We ran CCSD(T)//PBE0-D3(BJ) on the gas-phase reaction As(OEt)3 → As(OH)(OEt)2 + C2H4 (remark: not checked against measurements) and found that its reaction enthalpy at 298 K is 50.7 kJ/mol.
We ran RPBE + Boltzmann transport on SrAg2Si2 (space group I4/mmm) (remark: the same calculation in r2SCAN missed its lab check) and found that its phonon-limited resistivity at 373 K (along a) is 17.8 μΩ cm, its phonon-limited resistivity at 373 K (along c) is 10.6 μΩ cm and its phonon-limited resistivity at 373 K (averaged over directions) is 14.5 μΩ cm.
When the breakup of the free negative ion TaCl5(PH3)⁻ into TaCl4(PH3)⁻ and Cl fragments is calculated with ωB97M-V//ωB97X-D3(BJ) (remark: not checked against measurements), the dissociation energy at 0 K is 4.09 eV.
When the reaction O-H* + MoCl5 → O-MoCl4* + HCl at a full inhibitor layer of acetic acid (bound by AcOH + OH* → C2H3O2* + H2O; 4.5 per nm²), less one molecule per cell, on hydroxylated m-ZrO2(-111) with 4.5 × 10¹⁴ bridging OH/cm² (supercell area 1.33 nm², p_gas = 10 Pa) is calculated with transition-state theory on HSE06-D3(BJ)//r2SCAN+rVV10 (remark: not checked against measurements; an unconfirmed saddle; with estimated vibrations), the log10 of the net rate per site in s⁻¹, ignoring competing reactions (250 °C) is 4.1, the log10 of the net rate per site in s⁻¹, ignoring competing reactions (400 °C) is 3.6 and the log10 of the net rate per site in s⁻¹, ignoring competing reactions (550 °C) is 3.0.